DFT results

The reaction SnCl4 → SnCl3* + Cl* on dried amorphous SiO2, with strained, exposed Si and 1.4 free OH per nm² (1.45 nm² cell, gas at 10 Pa) was studied in transition-state theory on optB88-vdW//r2SCAN+rVV10 (remark: r2SCAN+rVV10 missed its lab check on sticking probabilities; an unconfirmed saddle; one patch of a glass that a learned potential made; the slab has a lower form; with estimated vibrations), where its lg(k/s⁻¹) for the reaction starting from the adsorbed state, 250 °C equals 7.2.